monoclinic InGeSb (space group No. 8)
functional: PET-MAD-S 1.6 (machine-learned potential)
Voigt–Reuss–Hill shear modulus: 18.13 GPa
polycrystalline Young's modulus (Hill): 48.42 GPa
highest phonon frequency at q = 0 for the cell used in the calculation: 160.2 1/cm
Poisson's ratio (Hill): 0.335
polycrystalline longitudinal sound velocity: 3.269 km s⁻¹
S-wave velocity of the polycrystalline material: 1.628 km s⁻¹

rhombohedral Mg2Cd5Te7 (space group No. 160), +1.5% biaxial strain in the (0001) plane
functional: DFT-HSE06
lattice constant a: 4.692 Å
unit-cell parameter c: 78.19 Å
ρ: 5.026 g/cc
mean distance to the closest neighbouring atom: 2.831 Å
shortest Cd–neighbor distance in the first coordination shell: 2.845 Å
distance from Cd to its farthest first-shell neighbor: 2.860 Å

hexagonal Na2CO3 (space group No. 194), -0.5% biaxial strain in the (0001) plane
functional: GW (G0W0 from PBE)
calculated smallest valence-to-conduction band gap at the same k-point: 5.959 eV

hexagonal V2MoTiN4 (space group No. 187)
functional: MACE-MPA-0 (machine-learned potential)
min. optical phonon freq. at Γ (imag. as negative): 120.8 1/cm

monoclinic Ca2SiO4 (space group No. 11)
functional: MACE-MPA-0+D3(BJ) (machine-learned potential)
Voigt–Reuss–Hill shear modulus: 31.75 GPa
polycrystalline Young's modulus (Hill): 83.76 GPa
Poisson's ratio (Hill): 0.319
polycrystalline longitudinal sound velocity: 6.186 km s⁻¹
S-wave velocity of the polycrystalline material: 3.189 km s⁻¹
elastic Debye temperature θD: 451.1 K
lab value: Ca2SiO4 (phase not stated): Young's modulus 140 GPa

orthorhombic C3S2 (space group No. 64)
functional: HSE06+D3
lattice constant a: 6.567 Å
lattice parameter b: 5.270 Å
unit-cell parameter c: 13.56 Å
ρ: 1.417 g/cc
mean distance to the closest neighbouring atom: 1.380 Å
shortest S–neighbor distance in the first coordination shell: 1.542 Å

hexagonal Y3RhAgPdGa3 (space group No. 174), +1.5% uniaxial strain along [11-20], other dimensions held
functional: CHGNet 0.3.0 (machine-learned potential)
strain-induced change in total energy: 1.021 meV atom⁻¹
uniaxial tensile stress (negative in compression): 1.043 GPa

trigonal Hf2Ni4ZnGa (space group No. 164), -0.8% uniaxial strain along [1-100]
functional: mBEEF
calculated electronic band gap: 0.00 eV